| Compound | Space group | Case | Theory | Remark | Surface energy [J/m²] |
|---|---|---|---|---|---|
| Rh$_{7}$Al$_{3}$ | C2/m, No. 12 | (100) face, d$_{slab}$ = 12.8 Å | PET-MAD-S 1.6 (machine-learned potential) | - | 2.35 |
| RbMgIrCl$_{6}$ | P312, No. 149 | (11$\bar{2}$0) face, d$_{slab}$ = 6.3 Å | r²SCAN+SOC | doubtful: it includes the strain energy of another functional's geometry | 0.37 |